Computed values

| compound | space group | system | functional | remark | result | experimental value |
|---|---|---|---|---|---|---|
| cinnabar-type HgSe | - | - | HSE06 | - | calculated minimum direct band gap 1.49 eV | HgSe (F-43m): band gap 0.0 eV (zero-gap material) |
| LiBeAs | P4/nmm | - | the relaxation of a second structure type (r2SCAN) | - | change in DFT band gap on going to the half-Heusler structure -0.07 eV; volume change on transformation to the half-Heusler structure -0.7 % | - |
| Sc$_6$Ni$_8$Ir$_8$Si$_7$ | Fm$\bar{3}$m | - | r2SCAN | - | theoretical density 10.28 g/cm^3; cohesive energy (E$_{coh}$) 6.08 eV/atom; DOS at the Fermi level 0.48 per eV per atom | - |
| SrAlC$_2$(01$\bar{1}$5) surface | R$\bar{3}$m | - | r2SCAN | - | valence band maximum below the vacuum level 3.32 eV | - |
| alpha-LiAlH$_4$ | - | - | r2SCANh | - | mass loss as H$_2$ in the first decomposition step 5.31 % | - |
| Cu2RuO3 | C2/m | - | r2SCAN | - | largest atomic magnetic moment 0.70 μB; magnetization 0.00 T; abs((N_↑ − N_↓)/(N_↑ + N_↓)) at E$_F$ 0.00 %; min(E$_{non}$-FM) − E$_{FM}$ -7 meV per magnetic atom | - |
| Pd6B | C2/m | no spin | r2SCAN | - | theoretical density 10.99 g/cm^3; cohesive energy (E$_{coh}$) 4.60 eV/atom; DOS at the Fermi level 0.509 per eV per atom | - |
| Ru$_2$VO$_4$F$_2$ | Pnnm | - | r2SCAN+U | the magnetic order is undecided | largest atomic magnetic moment 1.55 μB; magnetization 0.00 T; abs((N_↑ − N_↓)/(N_↑ + N_↓)) at E$_F$ 0.00 %; min(E$_{non}$-FM) − E$_{FM}$ 0.0 meV per magnetic atom | - |
| ScVN$_2$ | I4$_1$/amd | - | PBEsol | - | E$_{form}$ -1.57 eV/atom | - |
| BaCr$_2$ReO$_6$ | P6$_3$22 | - | PBEsol with spin-orbit coupling in second variation | - | orbital magnetic moment of the most magnetic atom (PBEsol) -0.034 μB | - |
| Pt$_2$NiIn | P4/mmm | u: 5.0, double counting: fixed, kelvin: 600 | PBEsol+DMFT at 600 K with U = 5 eV and a fixed double counting, paramagnetic | - | gap in the paramagnetic DMFT spectral function 0.0 eV; ratio of the DMFT effective mass to the band mass 1.40; DMFT electronic specific heat coefficient per formula unit 14.7 mJ/(mol K²); maximum persistent local magnetic moment along one axis in the paramagnetic state (DMFT) 0.30 μB; largest unscreened (instantaneous) local moment along one axis within DMFT 1.04 μB | - |
| LaAlO$_3$ | I$\bar{4}$ | - | r2SCAN | - | magnetic moment per atom 0.00 Bohr magnetons per atom | - |
| Hf$_2$TiNbGa$_2$ | P$\bar{4}$m2 | - | r2SCAN | - | rigidity modulus 54 GPa; elastic modulus (E) 143 GPa | - |
| Sr$_2$Al$_2$TiO$_7$ | P$\bar{4}$2$_1$m | - | r2SCAN | - | rigidity modulus 44 GPa; elastic modulus (E) 114 GPa | - |
| LaBiZnO4 | C2221 | no spin | r2SCAN+rVV10 | - | atomic volume 14.4 Å^3/atom | - |
| Nb3V2Te4 | C2/m | no spin | r2SCAN | - | calculated E$_g$ 0.00 eV | - |
| GdV | P$\bar{1}$ | - | r2SCAN | - | magnetic moment per atom 3.94 Bohr magnetons per atom | - |
| Ba$_3$MoS$_6$ | Cm | - | r2SCAN | - | atomic volume 28.0 Å^3/atom | - |
| VFeRuGe | F$\bar{4}$3m | double counting: fixed, bands: r2scan, kelvin: 600 | r2SCAN+DMFT at 600 K with a fixed double counting | - | percentage of magnetic-ion-derived states at the poorer edge of the DMFT gap E$_g$, reported as 0 if E$_g$ is zero or set by a wide band 0.00 % | - |
| Li$_2$HfTeO$_6$(112) surface | Pnn2 | - | r2SCAN+rVV10 | may be polar | specific surface energy 1.45 J m-2 | - |
| tetragonal spinel CuFe$_2$O$_4$ | - | - | r2SCAN+U | - | theoretical density 5.36 g/cm^3; signed distance to the hull of all other phases (positive above) 103 meV atom⁻¹; DOS at the Fermi level 0.05 per eV per atom | CuFe2O4 (spinel): density 5.35 g/cm³ (X-ray density) |
| In$_2$NbO$_5$ | Pc | - | r2SCAN | - | theoretical density 5.89 g/cm^3; signed distance to the hull of all other phases (positive above) 69 meV atom⁻¹; cohesive energy (E$_{coh}$) 5.38 eV/atom | - |
| V$_2$O$_5$(11$\bar{1}$) surface | P2$_1$/c | - | r2SCAN | - | specific surface energy 0.36 J m-2 | - |
| Y$_2$Si | Amm2 | - | r2SCAN | - | E$_{form}$ -0.63 eV/atom | - |